Simulation summary

* unsupported (001) nanosheet comprising 8 cationic layers of orthorhombic Pca21-HfO2, 2 H2O added per 26 Å² cell on each of the two surfaces, polar c axis, (+) and (−) faces those of the as-cut slab: HSE06 on r²SCAN+rVV10 geometries (remark: not checked against measurements) E_rel of the parent crystal (reference: bulk monoclinic P21/c) 72.4 meV per cation
* otherwise H-covered 4H-SiC(11-20), band of the rock of SiH3 bonded to C (mixed with the motion of the slab's own bonds; the higher in wavenumber of 2 such; one mode per cell) at the reacting site after the step SiH4(g) → SiH3* + H* (at two bonded surface atoms (bare Si and bare C)), 1.1 nm² cell: r²SCAN+rVV10 (remark: not checked against measurements; the product may have lower forms) surface-normal component of the infrared intensity per cell 0.0 km/mol
* amorphous Ta2O5 with 4.7 OH per nm², H2O adsorbed on a full inhibitor layer of butylphosphonic acid (bound by BuPO3H2 + OH* → PC4H10O3* + H2O; 4.7 per nm²), 1.27 nm² cell, gas at 10 Pa: transition-state theory on optB88-vdW//r²SCAN+rVV10 (remark: r2SCAN+rVV10 missed its lab check on layers' densities and losses; one patch of a glass that a learned potential made; the reference surface relaxed to a lower form; the slab has a lower form) log10 θ_eq of the intact molecule at 250 °C, neglecting reactions -5.9
* gas-phase ion-pair formation e⁻ + MeOCH2CH2OMe → CH3OCH2CH2OCH2⁺ (rearranged) + H⁻ + e⁻, parent molecule: 1,2-dimethoxyethane: B2GP-PLYP-D3(BJ)//ωB97X-D3(BJ) (remark: not checked against measurements) reaction threshold energy from thermochemistry at 0 K 9.66 eV
* polar orthorhombic (Pca21) Hf0.5Zr0.5O2, (111) film at +3% biaxial strain, one quasi-random Hf16Zr16O64 cell, uniform polarization reversal with the polar and spacer layers swapping roles: HSE06 on r²SCAN+rVV10 geometries (remark: another path to the same state is lower) calculated E_g (at the transition state) 6.23 eV
* hexagonal Laves phase TaCr2, r2SCAN lattice parameters and atomic positions: r2SCAN ρλ along the a axis at constant λ 15.5 ×10⁻¹⁶ Ω m², ρ₀λ product along c (constant mean free path approximation) 10.5 ×10⁻¹⁶ Ω m², resistivity × mean free path (constant MFP, based on direction-averaged conductivity) 13.3 ×10⁻¹⁶ Ω m²
* gas-phase reaction between Al(CH3)2Cl and SiCl2 yielding the insertion product Al(SiCl2CH3)(CH3)Cl: ωB97X-D3(BJ) length of the reacting Al–C bond in the first reactant 1.94 Å, Mayer bond index for the Al-C bond that reacts in the first reactant 1.10, q(Al) (Hirshfeld, reactant 1) 0.58 e
* WC-type tantalum mononitride, diffusion of Ta-site In via Ta vacancies, path: the lowest for long-range travel within one plane: PBEsol (remark: a rival form or path lies close; not checked against measurements) ΔV_m (> 0 if the migration barrier rises under compression) 1.6 Å^3, slope of migration energy vs. tensile biaxial strain in the (001) plane -87 meV/%, lower limit over orientations of the slope of hopping barrier versus tensile strain, uniaxial loading along [100] -88 meV/%, (∂E_m/∂ε)_max over orientations, uniaxial stress along [100], tension positive 84 meV/%
* OH/NH-terminated β-Si3N4(0001) (6.0 and 6.0 nm⁻², respectively), ordered monolayer of the aminosilane C10H17NSi (O-H* + R-SiMe2(NMe2) → O-SiMe2R* + HNMe2, R = phenyl), 1-molecule cell, 2 molecules/nm²: rev-vdW-DF2 (remark: this kind of calculation missed its lab check; such changes were mostly too negative) surface-dipole contribution to the work function change on coating (vacuum-level step, no band bending) -1.11 eV
* molybdenum (Mo) in Im-3m, unsupported nanowire of diameter 0.62 nm with its axis along [100], made, 6 atoms/cell: r2SCAN DOS at E_F 0.799 states/(eV atom)
* gas-phase dissociative electron attachment e⁻ + Zn(OH)(dmap) → Zn(OH) + dmap⁻, dmap: 1-dimethylamino-2-propoxo: PBE0-D3(BJ)//ωB97X-D3(BJ) (remark: not checked against measurements) reaction threshold energy from thermochemistry at 0 K 2.35 eV
* unsupported MgO(210) film (NaCl structure, Fm-3m, 5 cation layers), clean slab: r²SCAN+rVV10 (remark: not checked against measurements; the k-mesh can miss a band edge) χ (bulk CBM, two-surface average) -0.40 eV
* interstitial hydrogen close to the interface of m-HfO2(001) with amorphous SiO2, 6.3 Å deep in the amorphous SiO2 measured from interface #1, number of bonds: 1 to O for charge +1 e, 1 to Si for charge -1 e: r2SCAN (remark: one site in one model; its depth differs with its charge; the same calculation in HSE06 missed its lab check) effective Hubbard correlation energy U of the defect at charge 0 -1.19 eV
* F segregated at the fcc Cu Σ5 (210)[001] symmetric tilt GB, taking the place of copper atoms, 7.0 solute atoms per square nanometre: r²SCAN + Landauer transport (remark: this method missed its lab check on pure metals' clean boundaries; the solute changed the boundary's structure) change in specific resistance relative to the clean grain boundary 1.28 fΩ m², specific resistance 1.42 fΩ m², electron reflection coefficient R (mean) 62.2 %, area-normalized Landauer conductance 0.4373 ×10¹⁵ S/m²
* m-zirconium oxide, N-H pair (N_O–H_i), charge +1, spin 1/2, on the O site with 3 Zr at a mean 2.09 Å, about C1 symmetry, nucleus: O with 4 Zr at 2.17 to 2.32 Å and 1 H at 2.31 Å, 2.79 Å from the atom with the most spin: r²SCAN on HSE06 geometries (remark: this charge is never the stable one) ¹⁷O NQCC -0.67 MHz, net unpaired spin inside the atomic Voronoi polyhedron 0.009 electrons
* a-Hf2Si2O5N2, reaction Si-N + NH3 → Si-NH2 + H-N of one molecule with one Si-N bond, single representative site, d(Si–N) = 1.7 Å, attacked Si coordination: 2 O + 2 N, leaving N coordination: 3 Si, ∠Si–N–Si = 122° and 123° to the breaking bond: r²SCAN+rVV10 (remark: not checked against measurements; a learned potential made the glass; other bonds change too; the search is unsure in glasses with a metal) energy of the molecular precursor state relative to the gas-phase molecule plus the empty glass -1.62 eV
* H-terminated Si(111) (one H per surface Si atom), band of the Si-H stretch of SiH bonded to three Si (the higher in wavenumber of 2 such; 3 modes per cell) at the reacting site after the step Si-H* + SiMe3(NMe2) → Si-SiMe3* + HNMe2, cell area 1.2 nm²: r²SCAN+rVV10 (remark: the product may have lower forms) harmonic freq. (intensity-weighted avg.) 2178 cm^-1, Morse estimate of the anharmonic vibrational wave number 2100 cm^-1, harmonic frequency of the deuterated isotopologue (D replacing H) 1565 cm^-1
* a-InGaZnO4 (low density, 5.24 g/cc), Zn atom (bonded to 4 O; 2.45 Å from the defect) at interstitial H (charge -1; as a hydroxyl; nearest metals Ga at 2.4 Å, Zn at 2.5 Å, Zn at 2.5 Å, In at 2.6 Å and In at 3.1 Å): r2SCAN (remark: such values missed their lab check; a learned potential made the glass; metals trap two of the electrons, and in HSE06 such forms are almost never as stable as charge +1; includes a lasting rearrangement of the glass) ⁶⁷Zn quadrupolar coupling constant C_Q 27.7 MHz, quadrupolar asymmetry 0.28
* gas-phase reaction BiMe3 + NH3 → BiMe2(NH2) + CH4: transition-state theory on r²SCAN-D4//PBE0-D3(BJ) (remark: not checked against measurements; the barrier from the reactants' complex may be much higher) lg(k′/s⁻¹) at 200 °C and 100 Pa coreactant partial pressure, pseudo-first-order -14.6, lg(k′/s⁻¹) at 300 °C and 100 Pa coreactant partial pressure, pseudo-first-order -11.5, lg(k′/s⁻¹) at 400 °C and 100 Pa coreactant partial pressure, pseudo-first-order -9.2
* aqueous [Sn(HPO4)(OH)2]²⁻ ion, trigonal pyramidal, singlet, ligand bound by 1 phosphoryl O, protonated at phosphoryl O; ligand, in any protonation state: phosphate: ωB97M-V/SMD//B3LYP-D4 with no outer waters Wiberg bond order from Sn to the ligand's phosphoryl O 0.47, smallest WBI between Sn and coordinated OH⁻ 0.52, largest Wiberg index between tin and any coordinated OH⁻ 0.63
* Ni1 O1 Zr3 in Cmcm, DFT-r2SCAN optimised structure, a_0 < c_0 < b_0: HSE06 + Boltzmann transport with a constant relaxation time (remark: the same calculation in r2SCAN missed its lab check on Hall coefficients for a constant mean free path; a component's sign depends on the scattering that is assumed) ordinary low-field Hall coefficient R_H for B ∥ a at 295 K (negative for electrons) -2.71 ×10⁻¹⁰ m³/C, ordinary low-field Hall coefficient R_H for B ∥ b at 295 K (negative for electrons) -1.42 ×10⁻¹⁰ m³/C, low-field ordinary Hall coefficient R_H at 295 K for B ∥ c -1.43 ×10⁻¹⁰ m³/C, orientation-averaged normal Hall coefficient at 295 K (low field, negative for n-type conduction) -1.85 ×10⁻¹⁰ m³/C
* transition state of the gas-phase ligand exchange Ru(C2H5)Cp(CO)2 + SiH3N(CH3)2 → Ru(N(CH3)2)Cp(CO)2 + SiH3CH2CH3, singlet pathway: ωB97X-D3(BJ) breaking Ru–C bond length 2.37 Å, Mayer bond order of the scissile ruthenium–carbon bond 0.38, breaking Si–N bond length 1.88 Å, Mayer bond order of the scissile silicon–nitrogen bond 0.67, incipient Ru–N bond distance 2.08 Å, forming-bond Ru-N Mayer BO 0.51
* gaseous TiClBr3, name: tribromochlorotitanium: ωB97M-V//ωB97X-D3(BJ) Ti 3d character of the added electron's orbital in the geometry-optimised anion 72 %, Br 4p character of the added electron's orbital in the geometry-optimised anion 16 %, Cl 3p character of the added electron's orbital in the geometry-optimised anion 4 %, proportion of the added electron's orbital lying outside the occupied shells of the free atoms at the optimized anion geometry 8 %, rms radius of the added electron's orbital at the anion equilibrium geometry 1.4 Å
* one additional N atom incorporated in an amorphous W2N matrix, in one cell, at the highest saddle of the easiest endless path, with nearby atoms W 1.96, W 2.00, W 2.25, W 2.30, W 2.33 Å away: r2SCAN (remark: a learned potential made the glass) imaginary vibrational frequency of N in the fixed host (lowest of three modes) 99 cm⁻¹, frequency of the second-lowest of the three nitrogen vibrational modes with the host held fixed 328 cm^-1, frequency of the highest of three localized N vibrations with the host held fixed 815 cm^-1
* polar orthorhombic (Pca21) HfO2 with Ce on 6.25% of the cation sites, (111) film at -3% biaxial strain, one quasi-random Hf30Ce2O64 cell, single domain, axis 1 the long one and 3 along the polarization as counted from fluorite: r²SCAN+rVV10 (remark: not checked against measurements) elastic stiffness C44 97 GPa, elastic stiffness C55 103 GPa, elastic stiffness C66 144 GPa
* aluminum antimonide (AlSb) in F-43m, Mo interstitial (Mo_i): r²SCAN+rVV10 nearest-neighbour distance d_NN of Mo (neighbour: Al), charge +2 2.67 Å, nearest-neighbour distance d_NN of Mo (neighbour: Al), charge +1 2.63 Å
* amorphous multicomponent oxide with In, Ga and Zn cations in a mole ratio of 1:3:2, O atom (neighbours Ga at 1.88 Å (which has 4 O), Ga at 1.90 Å (4 O), Zn at 1.96 Å (4 O); 3.41 Å from the defect) at an O vacancy holding one H (charge +1; as H on metal; the missing O was bonded to 1 In, 1 Ga and 2 Zn; nearest metals Ga at 1.8 Å, Zn at 1.9 Å, In at 2.4 Å, Zn at 2.6 Å and Ga at 3.6 Å): LAK ΔSCF on r²SCAN geometries (remark: not checked against measurements; a learned potential made the glass; without the cell's charged background, about 0.2 eV higher per unit of positive charge) XPS chemical shift ΔE_b of the O 1s level relative to its mean in the defect-free film -0.57 eV
* gaseous Zr(NMe2)(OH)3, name: (dimethylamido)trihydroxozirconium: r²SCAN-D4//ωB97X-D3(BJ) (remark: not checked against measurements) vertical ionisation energy (VIE) 7.76 eV, IE_ad 7.15 eV
* wurtzite-structure AlN containing 8.33 at.% zinc and 8.33 at.% titanium relative to total cations, (0001) film, +1% biaxial strain, one Al40Zn4Ti4N48 SQS: LDA (remark: the same calculation in r2SCAN+rVV10 missed its lab check) ordinary component of the high-frequency dielectric tensor, E ⊥ c 5.06, ion-clamped dielectric constant parallel to c 5.53
* the gas-phase ion-pair formation e⁻ + iPrCp → C5H4⁻ (SMILES [C]1C=CC=C1) + iPr⁺ + e⁻, parent molecule: isopropylcyclopentadienyl radical: r²SCAN-D4//ωB97X-D3(BJ) (remark: not checked against measurements) reaction threshold energy from thermochemistry at 0 K 9.75 eV
* gas-phase ion-pair dissociation e⁻ + GeHFCl2 → GeHFCl⁺ + Cl⁻ + e⁻: CCSD(T)//ωB97X-D3(BJ) (remark: not checked against measurements) reaction threshold energy from thermochemistry at 0 K 9.04 eV
* pair of neutral Na and Kr atoms in vacuum, lowest-energy electronic solution found, head-on encounter, energy as E_CM: scalar-relativistic ωB97M-V (remark: not checked against measurements) turning-point distance for a collision energy of 1 eV 2.279 Å, turning-point distance for a collision energy of 3 eV 1.947 Å, turning-point distance for a collision energy of 10 eV 1.603 Å, turning-point distance for a collision energy of 30 eV 1.279 Å, turning-point distance for a collision energy of 100 eV 0.930 Å, turning-point distance for a collision energy of 300 eV 0.693 Å